First-principles data

Q: What does PBE give for Br4 Eu7 O7 (R3m, No. 160)?
A: The V/N is 21.9 Å^3/atom.

Task: estimate the r2SCAN result for Bi1 Cs2 In1 (R3, No. 146).
Answer: V/N 46.5 Å^3/atom

Q: What does r²SCAN+rVV10 give for Hg1 Li2 Sc2 Te5 (R3m, No. 160)?
A: The V/N is 27.3 Å^3/atom.

Task: estimate the HSE06+D3 result for HBr2 (P-1).
Answer: V/N 25.7 Å^3/atom